Calculated properties

| formula | theory | oxidation limit against Mg [V] | reduction limit against Mg [V] | capacity for Mg of the first step of oxidation [mAh/g] | capacity for Mg of the first step of reduction [mAh/g] | width of the voltage window against Mg [V] |
|---|---|---|---|---|---|---|
| tetragonal Sr$_2$MgMoO$_6$ | r2SCAN | 3.04 | 1.12 | 137 | 411 | 1.93 |